First-principles data

According to harmonic transition-state theory on RPBE//rev-vdW-DF2, adsorbed Si₃H₈ → adsorbed SiH₃SiH₂SiH₂ + adsorbed H on Ni/Si-terminated NiSi(111) bearing 1.3 iPr-amd ligands per nm² (1.54 nm² cell, iPr-amd: N,N'-diisopropylacetamidinate) (remark: getting through the layer probably has a higher barrier) has a log10 kb (s⁻¹ per site, unit coverages) at 300 °C of 6.9 and a log10 γ (reaction probability per gas-phase collision with the surface, no blocking by the layer, 300 °C) of -13.2.
At the r²SCAN+rVV10 with HSE06 band edges level, Cr on Ge's site in Ge4Se3S in P-1 (an ordered alloy, on the 2i site with 1 S + 2 Se neighbours at a mean 2.53 Å) (remark: this method missed its lab check) shows a highest stable charge state of 1 e and a lowest charge state that is stable of -1 e.
According to r²SCAN+rVV10, a loss peak (mostly the O-H stretch of hydrogen-bonded OH bonded to two Zr) in the infrared difference spectrum (after less before, reacting groups only, field normal to the surface, 20 cm-1 line width) of the step O-H* + O-HfCl3* → (O)2HfCl2* + HCl (earlier: HfCl4 binds at O-H and loses Cl as HCl) on hydroxylated m-ZrO₂(1̄11) with 4.5 bridging OH/nm² (A_cell = 1.3 nm²) (remark: such values missed their lab check in r2SCAN+rVV10; the product may have lower forms) has a harmonic frequency of 3635 cm⁻¹.
At the r²SCAN+rVV10 level, the reaction OH* + MeOH → OMe* + H2O (surface group's replacement) on hydroxylated C-type (bixbyite) Y₂O₃(111) with 3.1 bridging OH per nm² (lateral cell size 1.94 nm²) (remark: charges from the smooth valence density) shows a Bader charge QB (reacting H, TS) of 0.66 e.
At the r²SCAN+rVV10 level, the ligand transfer F* + AlCl(CH3)2 → Cl* + AlF(CH3)2, which hands Cl to a top Cd atom (originally bonded to 7 F) on CdF₂(111) (A = 1.50 nm² per surface cell) shows a length of the newly formed Cl-Cd bond in the product of 2.67 Å.
According to RPBE on r²SCAN geometries, interstitial Be (Beᵢ) in cubic tungsten in No. 223 (remark: not checked against measurements) has a solution energy of Be relative to bulk Be of 3.46 eV.
According to ωB97M-V/SMD//B3LYP-D4, the second transition state in the aqueous cleavage of the Ga-N bond of GaCl2(H2O)-NHGa(OH)2(H2O) (a cluster model of GaN) by HF2⁻ (3 further explicit waters, etchant at 1 mol/L, a path on which the metal first binds the new group; at this point: Ga-F forms and 2 H transfers) has a Ga–N(leaving group) Wiberg bond index of 0.56, a partial charge on the central Ga from IAO population analysis of 1.06 e, a q_IAO(leaving N) of -0.94 e and a Wiberg bond index (WBI) for the incipient Ga–F bond of 0.12.
At the HSE06 on r²SCAN geometries level, an O atom (bonded to 1 In and 3 Zn; 3.21 Å from the defect) at an O vacancy (charge 0; the missing O was bonded to 4 Zn; nearest metals Zn at 1.6 Å, Zn at 1.7 Å, Zn at 1.8 Å, Zn at 2.5 Å and In at 3.0 Å) in amorphous In-Zn oxide (In:Zn = 1:5) (remark: such values missed their lab check; a learned potential made the glass; it may ionize in a larger cell) shows a nuclear quadrupole coupling constant C_Q of ¹⁷O of 2.24 MHz.
At the HSE06 level, the Zr-H pair (Zr_La–Hᵢ) in A-lanthana (charge +1, spin 1/2, about C1 symmetry, nucleus: O with 1 Zr at 2.17 Å and 3 La at 2.48 to 2.57 Å, 2.52 Å from the atom with the most spin) (remark: this charge is never the stable one) shows a p-orbital spin population in the atom's PAW sphere of 0.016 electrons.
According to harmonic transition-state theory on RPBE//rev-vdW-DF2, the reaction Ir(MeCp)(chd)* → Ir(chd)* + (MeCp)* on Ir(211) precovered with 7.7 CO per nm² (1.82 nm² cell, chd: 1,3-cyclohexadiene) (remark: an adsorbate's ring lies on the surface, and has nearly left its metal; may be too fast, as any rise to the separated fragments isn't counted; the reactant is unbound in this method, so this means little) has a lg(k_fwd/s⁻¹) at 200 °C of 11.8, a lg(k_fwd/s⁻¹) at 300 °C of 12.0 and a lg(k_fwd/s⁻¹) at 400 °C of 12.2.
According to PBEsol, a single Si adatom on Au(111) (remark: the same calculation in r2SCAN+rVV10 missed its lab check on barriers) has a lowest hopping diffusion barrier of 0.193 eV and an exchange diffusion barrier with a surface atom of 0.401 eV.
According to PBE0-D3(BJ) on r²SCAN+rVV10 geometries, the reaction Hf-O + NH3 → Hf-NH2 + H-O of one molecule with one Hf-O bond in amorphous La2Hf2O7 (at one 2.03 Å bond picked for a low transition state, with the attacked Hf bonded to 6 O, and the leaving O to 1 Hf and 3 La at angles of 87°, 95° and 96° to the bond) (remark: a learned potential made the glass; the attacked bond doesn't fully break) has a computed zone-center band gap of the reacted supercell of 6.05 eV.
According to r2SCAN, an O atom (neighbours In at 2.03 Å (which has 4 O), In at 2.04 Å (4 O), In at 2.12 Å (6 O); 1.82 Å from the defect) at an O vacancy (charge +2; the missing O was bonded to 3 In and 1 Ga; nearest metals In at 2.3 Å, Ga at 2.4 Å, In at 2.5 Å, In at 3.2 Å and Ga at 3.5 Å) in amorphous In-Ga oxide (In:Ga = 2:1) (remark: not checked against measurements; a learned potential made the glass; without the cell's charged background, about 0.2 eV higher per unit of positive charge; with the core hole its sign may differ) has an initial-state contribution to the O 1s binding energy shift from the average over O atoms in the defect-free film of 0.66 eV and an initial-state chemical shift of the O 1s XPS binding energy from the same atom's defect-free value of 0.77 eV.
According to PBEsol, BaZrO₃ (perovskite, 8 f.u. cell, 1 Cd in place of Ba) (zero stress, Pm, pseudocubic a ≤ b ≤ c, monodomain, 0 K, clamped) (remark: the same calculation in r2SCAN+rVV10 missed its lab check; the cell is polar, so this may be a frozen ferroelectric's response) has a smallest eigenvalue of the static dielectric tensor of 38.3, an intermediate principal static relative permittivity of 42.8 and a largest principal component of the total (electronic + ionic) static dielectric tensor of 43.9.
According to ωB97M-V/SMD//B3LYP-D4, TS2 for aqueous Si–O hydrolysis of SiF₃-OSiH₃ (SiO₂ cluster model) by H2O (2 further explicit waters, in pure water, associative path; at this point: H transfer) has a Si–O(leaving group) Wiberg bond index of 0.68, a partial charge on the central Si from IAO population analysis of 2.04 e and a q_IAO(leaving O) of -1.02 e.
According to HSE06 on r²SCAN+rVV10 geometries, antipolar orthorhombic (Pbca) HfO2 with Se on 3.12% of the anion sites (σ = 0, Hf₃₂O₆₂Se₂ supercell) (remark: not checked against measurements) has a computed band gap Eg (counting any defect levels) of 3.4 eV.